Computed values

Crystal, Symmetry, Theory, Orbital magnetic moment of the most magnetic atom (r2SCAN) [μB]
RhCo, P4/mmm, r2SCAN with spin-orbit coupling in second variation, 0.082
CaFeC, P4/nmm, r2SCAN with spin-orbit coupling in second variation, 0.032